[optB86b-vdW] C9H5F3MoO3 (P1, no. 1), under 8 GPa (remark: doubtful): hole mass (harmonic mean over directions) = 4.631 m_e
[r2SCAN] MgTiN2 (R-3m, no. 166): elastic constant C13 = 75.34 GPa, elastic constant C33 = 448.3 GPa, elastic constant C44 = 138.2 GPa, Poisson's ratio (Hill average) = 0.190, longitudinal speed of sound in a polycrystal = 10.21 km/s, transverse speed of sound in a polycrystal = 6.318 km/s
[vdW-DF] KH2PO3S (Cm, no. 8), (001) plane strained biaxially by +1% (remark: doubtful): hole mass (harmonic mean over directions) = 8.146 m_e
[MACE-MPA-0 (machine-learned potential)] LaCoAuGa2 (P4/nmm, no. 129): lowest optical phonon at the zone centre (negative if imaginary) = -69.69 cm⁻¹
[LDA] Ti3PbO (Pm-3m): density of states within about 0.2 eV of the Fermi level = 1.576 states/eV per atom, spin polarisation near the Fermi level = -4.97 %, largest spin moment on one atom = 0.332 μB
[LDA] CuScTe2 (I-42d, no. 122): calculated smallest direct gap = 1.150 eV
[PBEsol] KCd2InS4 (I-42m, no. 121): hole mass (harmonic mean over directions) = 0.560 m_e, shear modulus (Hill average) = 7.91 GPa, Young's modulus (Hill average) = 22.04 GPa, elastic constant C11 = 73.12 GPa, elastic constant C12 = 46.00 GPa
[r2SCAN] NiAg5In4 (C2/m, no. 12), (001) plane strained biaxially by +2.4% (remark: doubtful): energy relative to the unstrained cell = 6.676 meV/atom
[HSE06] ZnFe2O4 (Imma, no. 74): net moment = 0.00 μB per atom
[PBEsol] PdRu6Sn4 (P3m1, no. 156): density of states within about 0.4 eV of the Fermi level = 0.998 states/eV per atom, spin polarisation near the Fermi level = -4.75 %, largest spin moment on one atom = 0.516 μB
[r2SCAN] Y3HfN4 (Cmmm): energy of formation = -2.04 eV per atom
[r2SCAN] MoWPt4 (C2/m), +0.8% biaxial strain in the (100) plane: longest distance from Pt to its first shell of neighbours = 2.838 Å, strain normal to the (100) plane = -0.536 %
[r2SCAN] TiRh7 (Fm-3m), -2% biaxial strain in the (110) plane: volume = 13.4 Å³ per atom
[PBEsol] ordered Al0.8Ga0.2N (I-4m2, no. 119): elastic Debye temperature = 824.7 K
[r2SCAN+rVV10] Ta2MoSe4Te2 (P-6m2, no. 187): calculated band gap = 0.00 eV
[LDA (VWN)] NpFe2Si2 (I4/mmm, no. 139), (001) plane strained biaxially by +1.5%: density of states within about 0.2 eV of the Fermi level = 2.312 states/eV per atom, spin polarisation near the Fermi level = 73.22 %, largest spin moment on one atom = 3.042 μB
[HSE06] HfWN (P4/nmm, no. 129): calculated band gap = 0.00 eV
[PBEsol+DMFT] Pd4CdO8 (R-3m, no. 166): largest lasting moment of a d shell in the paramagnet = 1.577 μB, largest instantaneous moment of a d shell = 1.688 μB
[r2SCAN+rVV10] Ti4CoZn3 (P4/mmm, no. 123): density of states within about 0.2 eV of the Fermi level = 0.679 states/eV per atom
[PBEsol+DMFT] TaNb2Cr2N5 (Imm2, no. 44), under 5 GPa: largest lasting moment of a d shell in the paramagnet = 2.498 μB, largest instantaneous moment of a d shell = 2.865 μB
[r2SCAN] VAg8 (I4/mmm, no. 139), ferromagnetic (110) planes stacked antiferromagnetically: net moment = 0.00 μB per atom
[r2SCAN+rVV10] Ti2Co3NiAl10 (Amm2, no. 38), ε = +1.6% along [010], all other strain components zero: density of states within about 0.4 eV of the Fermi level = 0.431 states/eV per atom
[r2SCAN] ZnTe (P63/mmc, no. 194): density = 6.763 g/cm³, mean distance to the nearest neighbour = 2.872 Å, lattice constant a = 4.056 Å, lattice constant c = 6.653 Å, mean distance from the Zn site to its 8 nearest neighbours = 2.986 Å [measured: ZnTe (F-43m): density 5.64 g/cm³ (300 K)]
[MS0] InBi (Fm-3m, no. 225): density of states within about 0.2 eV of the Fermi level = 0.607 states/eV per atom, mean Fermi velocity = 11.46 10⁵ m/s